First-principles data

## bond-breaking step that turns adsorbed Hf(NH2) into adsorbed Hf(NH) plus hydrogen adatom on Hf/N-terminated HfN(100)
harmonic transition-state theory on r2SCAN+rVV10//rev-vdW-DF2 results
remark: the same calculation in rev-vdW-DF2 missed its lab check on barriers; the program warned about an electronic state; the barrier may be too low, as DFT didn't follow the whole path
lg(k_fwd/s⁻¹) at 200 °C: 6.0
lg(k_fwd/s⁻¹) at 300 °C: 7.2
lg(k_fwd/s⁻¹) at 400 °C: 8.1
log10 of the reverse rate coefficient in s⁻¹ per surface site at 300 °C, for unit coverages of the reacting species: 0.4

## the reaction IrH(PF3)4* → Ir(PF3)4* + H* on Ir(111)
harmonic transition-state theory on rev-vdW-DF2 results
remark: this method missed its lab check on barriers; no saddle, as the path falls straight to the products; further bonds break past the saddle
lg(k_fwd/s⁻¹) at 200 °C: 10.6
lg(k_fwd/s⁻¹) at 300 °C: 10.8
lg(k_fwd/s⁻¹) at 400 °C: 10.9
log10 of the reverse rate coefficient in s⁻¹ per surface site at 300 °C, for unit coverages of the reacting species: 3.0
log10 of the reactive sticking probability at 300 °C: -1.7

## reaction Mo(EtCp)* + H* → Mo* + EtCpH* on Mo(110), EtCpH: 1-ethylcyclopentadiene
harmonic transition-state theory on r2SCAN+rVV10//rev-vdW-DF2 results
remark: the same calculation in rev-vdW-DF2 missed its lab check on barriers; the saddle is only one stage's, and another may be higher; DFT didn't follow the whole path
log10 of the forward rate constant in s⁻¹ at 200 °C, per site at unit coverages: -9.7
log10 of the forward rate constant in s⁻¹ at 300 °C, per site at unit coverages: -5.8
log10 of the forward rate constant in s⁻¹ at 400 °C, per site at unit coverages: -3.0
log10 of the reverse rate coefficient in s⁻¹ per surface site at 300 °C, for unit coverages of the reacting species: 2.4

## surface reaction MoOCl4_ad → MoOCl3_ad + Cl_ad on Si-terminated MoSi2(112) (tetragonal phase) in the presence of 19.4 coadsorbed Mo per nm², surface cell area 1.24 nm²
harmonic transition-state theory on rev-vdW-DF2 results
remark: this method missed its lab check on clean surfaces' barriers; the surface itself rearranges; the layer rearranges into a lower form than its reference; an adsorbed state may be short-lived; it may split as it lands; the saddle has no imaginary mode on a rigid slab; an earlier saddle may be higher; may be too fast, as any rise to the separated fragments isn't counted
lg(k_fwd/s⁻¹) at 200 °C: 12.0
lg(k_fwd/s⁻¹) at 300 °C: 12.1
lg(k_fwd/s⁻¹) at 400 °C: 12.2

## elementary step hfac* + CH3OH* → H(hfac)* + CH3O* over Rh(111), Hhfac: hexafluoroacetylacetone (enol), hfac: hexafluoroacetylacetonate
harmonic transition-state theory on r2SCAN+rVV10//rev-vdW-DF2 results
remark: the same calculation in rev-vdW-DF2 missed its lab check on barriers; a lower minimum lies just before the saddle; no saddle was found on the path; the slab's lower magnetic state isn't used
log10 of the forward rate constant in s⁻¹ at 200 °C, per site at unit coverages: 11.5
log10 of the forward rate constant in s⁻¹ at 300 °C, per site at unit coverages: 11.6
log10 of the forward rate constant in s⁻¹ at 400 °C, per site at unit coverages: 11.7

## bond scission in adsorbed C2H2 to give 2 CH* on Ru(0001)
harmonic transition-state theory on r2SCAN+rVV10//rev-vdW-DF2 results
remark: the same calculation in rev-vdW-DF2 missed its lab check on barriers
lg(k_fwd/s⁻¹) at 200 °C: 4.5
lg(k_fwd/s⁻¹) at 300 °C: 6.0
lg(k_fwd/s⁻¹) at 400 °C: 7.0
log10 of the reverse rate coefficient in s⁻¹ per surface site at 300 °C, for unit coverages of the reacting species: 1.0
log10 of the reactive sticking probability at 300 °C: 0.0

## elementary step Cp2ScCl_ads + Al(CH3)2Cl_ads → Cp2Sc_ads + Al(CH3)2Cl2_ads on the Al/Sc-terminated (111) facet of Al3Sc
harmonic transition-state theory on rev-vdW-DF2 results
remark: this method missed its lab check on barriers; the path may rise further; only an estimate, as no saddle converged; further bonds break past the saddle
log10 of the forward rate constant in s⁻¹ at 200 °C, per site at unit coverages: 9.0
log10 of the forward rate constant in s⁻¹ at 300 °C, per site at unit coverages: 9.6
log10 of the forward rate constant in s⁻¹ at 400 °C, per site at unit coverages: 10.1
log10 of the reverse rate coefficient in s⁻¹ per surface site at 300 °C, for unit coverages of the reacting species: 12.4

## the reaction Al(CH3)2* + TiBr4* → Al(CH3)2Br* + TiBr3* on Al-terminated Al3Ti(110)
harmonic transition-state theory on optB88-vdW//rev-vdW-DF2 results
remark: the same calculation in rev-vdW-DF2 missed its lab check on barriers; the program warned about an electronic state; further bonds break past the saddle
log10 of the forward rate constant in s⁻¹ at 200 °C, per site at unit coverages: 8.8
log10 of the forward rate constant in s⁻¹ at 300 °C, per site at unit coverages: 9.4
log10 of the forward rate constant in s⁻¹ at 400 °C, per site at unit coverages: 9.8